Calculated properties

With SevenNet-l3i5 (machine-learned potential), we obtain for Ta2TiCN2 (Cm) a bulk modulus K of 228 GPa.
Calculations on B2Te5 (I4/m, no. 87) with RPBE yield a bulk modulus K of 13 GPa.
With PET-OMAD-S (machine-learned potential), we obtain for the Na-Cu-Tl compound Na4CuTl3 (P-4m2, no. 115) a bulk modulus K of 25 GPa.
Calculations on B4SbAs2P (P-42m) with DFT (PBE) yield a bulk modulus K of 127 GPa.
With MACE-MPA-0 (machine-learned potential), we obtain for CrMoN2 (chromium molybdenum nitride) (P-3m1, no. 164) a bulk modulus K of 411 GPa.
With vdW-DF, we obtain for cubic PbHfO3 (Pm-3m) a bulk modulus K of 154 GPa. As measured, PbHfO3 (orthorhombic perovskite, Pbam) has a bulk modulus of 142 GPa.
With rev-vdW-DF2, we obtain for ZnPbO2 (zinc lead oxide) (P4mm, no. 99) a bulk modulus K of 42 GPa.
Calculations on La2CuVO6 (lanthanum copper vanadium oxide) (P4/mmm, no. 123) with PET-OMat-S (machine-learned potential) yield a bulk modulus K of 164 GPa.
With PET-OMat-S (machine-learned potential), we obtain for 2H-gallium(III) antimonide a bulk modulus K of 44 GPa. Measurements on GaSb (zincblende, F-43m) find a bulk modulus of 57 GPa.
With PET-OMat-S (machine-learned potential), we obtain for Ga5NP3As (Imm2, no. 44) a bulk modulus K of 82 GPa.
With MACE-MPA-0 (machine-learned potential), we obtain for CuBiO2 (copper bismuth oxide) (Pnma, no. 62) a bulk modulus K of 78 GPa.
With PET-OMat-S (machine-learned potential), we obtain for Pb3C2Ge (P6_3mc, no. 186) a bulk modulus K of 53 GPa.